Calculated properties

low-density non-crystalline InGaZnO₄ (mass density 5.53 g/cm³), O atom (neighbours Ga at 1.88 Å (which has 4 O), Ga at 1.95 Å (4 O), Zn at 2.06 Å (4 O), Zn at 2.23 Å (5 O)), non-defective cell, melt-quench realization 2, spectrum broadened by 1 eV, photon energies calibrated using the experimental ZnO peak | r2SCAN with a full core hole (remark: not checked against measurements; a learned potential made the glass) | O K-edge absorption intensity at the top of peak 1 of 2 (as a cross section) 1.70 Mb | X-ray absorption cross-section σ at the 2nd of 2 O K-edge peaks 0.78 Mb